First-principles data

- gaseous Fe(CO)4(PF3), name: tetracarbonyl(trifluorophosphine)iron: ωB97X-D3(BJ) distance from the Fe centre to the nearest ligand C atom 1.806 Å, longest center-to-ligand Fe–C distance 1.811 Å, d(Fe–P) 2.077 Å, smallest angle between two Fe–C bonds at the same Fe atom 89 °, widest angle at iron between two Fe–C bonds 179 °, smallest C–Fe–P bond angle 90 °